{"formula": "GaN (gallium(III) nitride)", "case": "Rh substituting for Ga, charge -1, spin 3/2, about C3v symmetry, nucleus: Ga with 4 N at 1.90 to 1.97 Å, 3.19 Å from the atom with the most spin, mean of 3 alike", "xc": "r²SCAN on HSE06 geometries", "remark": "the isotropic part lacks core polarization; in a test radical the isotropic part was over 25% off the all-electron value", "isotropic hyperfine parameter a(⁶⁹Ga) [MHz]": 4.25, "⁶⁹Ga anisotropic hyperfine parameter b (A∥ = a + 2b) [MHz]": -0.70}
{"formula": "β-gallia", "case": "Li substituting for Ga, charge 0, spin 1, on the Ga site with 4 O at a mean 1.84 Å, about C1 symmetry, nucleus: Ga with 4 O at 1.82 to 1.89 Å, 3.54 Å from the atom with the most spin", "xc": "PBEsol on HSE06 geometries", "remark": "the isotropic part lacks core polarization", "isotropic hyperfine parameter a(⁶⁹Ga) [MHz]": -36.0, "⁶⁹Ga anisotropic hyperfine parameter b (A∥ = a + 2b) [MHz]": 0.72}
{"formula": "GaP (gallium(III) phosphide)", "case": "Au substituting for Ga, charge +1, spin 3/2, about Td symmetry, nucleus: Ga with 4 P at 2.36 Å, 9.44 Å from the atom with the most spin, mean of 4 alike", "xc": "r²SCAN on HSE06 geometries", "remark": "the ground state is unsure; the isotropic part lacks core polarization; in a test radical the isotropic part was over 25% off the all-electron value", "isotropic hyperfine parameter a(⁶⁹Ga) [MHz]": -1.39, "⁶⁹Ga anisotropic hyperfine parameter b (A∥ = a + 2b) [MHz]": 0.03}
{"formula": "GaAs (gallium(III) arsenide)", "case": "Ga on the As site paired with N substituting for As, charge 0, spin 1, about Cs symmetry, nucleus: Ga with 3 As at 2.44 to 2.45 Å and 1 Ga at 2.59 Å, 2.59 Å from the atom with the most spin, mean of 2 alike", "xc": "PBEsol on HSE06 geometries", "remark": "the ground state is unsure; the isotropic part lacks core polarization", "isotropic hyperfine parameter a(⁶⁹Ga) [MHz]": 159, "⁶⁹Ga anisotropic hyperfine parameter b (A∥ = a + 2b) [MHz]": 28.3}